Y2InS in R-3m, cell parameters taken from Sc2InS; LDA (VWN); computed bandgap energy: 0.00 eV
PdNiSi2 in P4/mmm; r²SCAN; density of electronic states g(E) within roughly 0.2 eV on either side of the Fermi level: 0.331 states/eV per atom; average Fermi velocity: 6.705 10⁵ m/s; free-carrier plasma energy averaged over all directions: 6.415 eV; Drude ħω_p (ab-plane component): 6.348 eV; Drude ħω_p (c-axis component): 6.547 eV; ρ × λ (directional average): 10.32 10⁻¹⁶ Ω m²
TaW5Nb2 in I4/mmm; AM05; mean atomic volume: 16.3 Å³/atom
Ge13C in I-4m2, -1% biaxial strain in the (001) plane; PET-OMAD-S (machine-learned potential) (remark: without LO-TO splitting); maximum zone-center phonon frequency (no LO-TO splitting): 488 cm⁻¹
TiPt2Se6 in P-3m1, at 8 GPa; r2SCAN+D3(BJ); lowest zone-center optical phonon frequency (negative if imaginary): 45.59 cm⁻¹
YScC in P2/m, uniaxial strain ∥ [010]: +2.4%; HISS+SOC; computed bandgap energy: 0.00 eV
Mn5Si in Cmmm; GGA-PBEsol; lowest zone-center optical phonon frequency (negative if imaginary): 120.3 cm⁻¹
SrMgTi2O6 in Fm-3m; LC-ωPBE; computed bandgap energy: 8.70 eV